| Formula | Space group | Case | Method | Remark | CBM effective mass [m_0] |
|---|---|---|---|---|---|
| rhombohedral Pb₆CdSTe₆ | R3m, no. 160 | - | PBEsol | - | 0.15 |
| tetragonal OCl₂ | I4₁/amd, no. 141 | P = 1 GPa | rev-vdW-DF2 | - | 0.59 |
| monoclinic Hf₂PtS₂Se₄ | Cm, no. 8 | [001] axis strained uniaxially by -2% | rev-vdW-DF2 | - | 1.32 |
| monoclinic YScTl₂Se₄ | P2/m, no. 10 | - | TASK | doubtful | 1.00 |
| triclinic C₆H₈N₁₀O₁₀ | P1̄, no. 2 | +1% biaxial strain parallel to (001), zero out-of-plane strain | r²SCAN+D3(BJ) | - | 4.41 |
| rhombohedral Pb₅Zn₂Se₂Te₅ | R3m, no. 160 | - | r2SCAN | - | 0.22 |
| orthorhombic Cu₃BrI₂ | Imm2, no. 44 | - | GFN1-xTB (tight binding) | - | 0.21 |
| Lu3AlTe6 | R-3 | - | PBEsol | doubtful: the gap is so narrow that the bands may be inverted | 0.40 |
| In7P5As2 | I-4m2 | - | SCAN+rVV10 | - | 0.04 |
| C3H6N10O3 | P1 | at 6 GPa | r²SCAN+D3(BJ) | doubtful | 4.56 |
| tetragonal carbon diselenide | P4₂/mnm, no. 136 | - | vdW-DF | - | 1.62 |
| Pb2B2SiO7 | P-421m | - | r2SCAN | - | 1.03 |
| monoclinic Mg₂Ge₂BiSb₃ | C2, no. 5 | - | AK13 | - | 0.09 |
| monoclinic C₈H₁₀N₂ | P2₁/c, no. 14 | - | optB88-vdW | - | 1.65 |
| Mo2O2ICl7 | P1 | at 0.5 GPa | r²SCAN+rVV10 | - | 1.40 |
| demicheleite-(Br) (BiSBr) | Pnma | +1.2% biaxial strain in the (010) plane | LDA | - | 0.36 |